DFT results

Task: estimate the DFT-r2SCAN result for O10 Rb1 V4 (space group C2/m).
Answer: calculated band gap 0.0 eV